* molybdenum disilicide (I4/mmm, #139), point defect Ar_Si: GGA-PBEsol (remark: not checked against measurements) formation energy relative to the most stable Ar site in the extreme Mo-rich limit, where a native defect has zero formation energy 0.00 eV, formation energy relative to the most stable Ar site in the extreme Si-rich limit, where a native defect has zero formation energy 2.25 eV, E_f − E_f,min for Ar sites at mid-range chemical potentials 0.00 eV
* copper dialuminide (I4/mcm, #140), point defect Ar_Al: GGA-PBEsol (remark: not checked against measurements) formation energy relative to the most stable Ar site in the extreme Cu-rich limit, where a native defect has zero formation energy 0.00 eV, formation energy relative to the most stable Ar site in the extreme Al-rich limit, where a native defect has zero formation energy 0.00 eV, E_f − E_f,min for Ar sites at mid-range chemical potentials 0.00 eV